Simulation summary

r2SCAN meta-GGA predicts that Co3Ru4Mo (#35) (at p = 4.5 GPa) has a mean density of states in a window of roughly ±0.2 eV centred on E_F of 0.958 states/eV per atom, a degree of spin polarisation around E_F of -5.94 % and a maximum site-projected spin moment of 1.397 μ_B.

MACE-MPA-0 (machine-learned potential) gives MgCo2In (P4/mmm) a volume per atom of 14.7 Å3/atom.

r2SCAN meta-GGA predicts that ReSrF6 (#166) (in the BaReF6 lattice) has a magnetic moment per atom of 0.38 μ_B/atom.

r²SCAN+SOC gives Nb3ScYC4 (#8) (+2.4% (001) biaxial strain) a mean density of states in a window of roughly ±0.2 eV centred on E_F of 0.346 states/eV per atom.

DFT (PBEsol) gives Ni3Co5Pt2 (#156) (at p = 10 GPa) a magnetic moment per atom of 1.10 μ_B/atom.

HSE06 hybrid DFT predicts that AuKCl4 (#15) has a calculated energy gap of 3.15 eV.

HSE06 hybrid DFT predicts that AlB2-type Ga2Ba has a compression modulus of 39 GPa.

r²SCAN+rVV10 gives SbTe3 (#63) a mean density of states in a window of roughly ±0.2 eV centred on E_F of 0.467 states/eV per atom.

EAM (force field) gives Cu2NiCo3 (#99) a compression modulus of 149 GPa.

DFT (PBEsol) predicts that WAs2 (#36) ([001] axis strained by -1.5%, remaining dimensions unchanged) has a mean density of states in a window of roughly ±0.2 eV centred on E_F of 0.210 states/eV per atom, a strain-induced change in total energy of 3.226 meV atom⁻¹ and a tension-positive uniaxial stress of -4.091 GPa.

HSE06+D3(BJ) gives C18H12Br4 (#2) (at p = 2 GPa) a calculated energy gap of 1.84 eV.

rev-vdW-DF2 gives NiCo2Ta (#119) (sheared by +4.5% between the [100] and [001] axes) a magnetic moment per atom of 0.38 μ_B/atom.

HSE06 hybrid DFT gives GaInZnSe3Te (#1) ([100] axis strained by +2.4%, remaining dimensions unchanged) an average nearest-neighbor distance ⟨d_NN⟩ of 2.496 Å, a shortest Se–neighbor distance in the first coordination shell of 2.431 Å and a maximum distance from Se to its first-shell neighbors of 2.625 Å.

r2SCAN meta-GGA predicts that Al4NiCoRu2 (#99) has a ρ of 7.125 g/cm3, an average nearest-neighbor distance ⟨d_NN⟩ of 2.512 Å, a cell parameter a of 2.942 Å and a mean bond length between the Ru site and its 14 nearest neighbours of 2.722 Å.

r2SCAN meta-GGA gives LuCuO3 (Pm-3m) a volume per atom of 10.4 Å3/atom.

DFT-LDA predicts that CuAg3 (Pm-3m) has a lowest zone-center optical phonon frequency (negative if imaginary) of 119.3 cm^-1.